{"formula": "hexagonal GaN", "case": "(Mn_Ga–Be_Ga) defect complex, charge -1, spin 2, about Cs symmetry, nucleus: Ga with 4 N at 1.94 to 1.97 Å, 3.1 Å from the atom with the most spin, mean of 2 alike", "xc": "PBEsol on HSE06 geometries", "quadrupole coupling eQVzz/h of ⁶⁹Ga [MHz]": 5.43, "net spin on the atom (in its Voronoi cell) [electrons]": 0.012}
{"formula": "β-Ga2O3", "sg": "C2/m", "case": "N on O's site next to Sn on Ga's site, charge +1, spin 1/2, on the Ga site with 6 O at a mean 2.00 Å and the O site with 3 Ga at a mean 1.87 Å, about Cs symmetry, nucleus: Ga with 3 O at 1.82 to 1.85 Å and 1 N at 1.89 Å, 1.89 Å from the atom with the most spin, mean of 2 alike", "xc": "HSE", "quadrupole coupling eQVzz/h of ⁶⁹Ga [MHz]": 15.6, "field-gradient asymmetry η": 0.71, "net spin on the atom (in its Voronoi cell) [electrons]": -0.002, "net s spin on the atom (in its PAW sphere) [electrons]": -0.006, "net p spin on the atom (in its PAW sphere) [electrons]": -0.010, "net d spin on the atom (in its PAW sphere) [electrons]": 0.008}